DFT results

Calculations on gaseous MoH(CO)2⁺ (triplet, cation of: dicarbonylhydridomolybdenum) with B2GP-PLYP-D3(BJ)//ωB97X-D3(BJ) (remark: the singlet is spin-contaminated, so the true gap is probably about twice this; a ground state's spin is unsure) yield an electronic energy of the singlet relative to the triplet of 0.32 eV.